1. La3Pd3Au2 [P-62m, No. 189]: DFT-r2SCAN calculated electronic band gap 0.0 eV
2. Tl2Sr2US6 [C2/m, No. 12]: r²SCAN+rVV10 shortest U–S bond length 2.56 angstrom, shortest Sr–S bond length 2.96 angstrom, shortest Tl–S bond length 3.09 angstrom